First-principles data

CdAlPSe (R3m)
functional: DFT (LDA)
E<sub>form</sub>: -0.53 eV/atom

Pt<sub>2</sub>CuLi (Fm-3m, No. 225)
functional: DFT-PBEsol
DOS near E<sub>F</sub> (about ±0.2 eV): 0.772 states/eV per atom
mean magnitude of the group velocity on the Fermi surface: 3.668 10⁵ m/s
shear modulus (VRH average): 43.46 GPa
VRH Young's modulus: 120.5 GPa
elastic stiffness constant C<sub>11</sub>: 188.9 GPa
elastic stiffness constant C<sub>12</sub>: 169.9 GPa

Zr<sub>2</sub>VW (R-3m, No. 166)
functional: MACE-MPA-0 (machine-learned potential)
E<sub>form</sub>: 0.19 eV/atom

V<sub>2</sub>MoS<sub>5</sub>Te (P3m1, No. 156)
functional: rVV10
calculated density: 4.644 g/cc
average nearest-neighbor distance ⟨d<sub>NN</sub>⟩: 2.438 angstrom
cell parameter a: 3.279 angstrom
c: 18.65 angstrom
average V-site bond length (6 nearest neighbors): 2.466 angstrom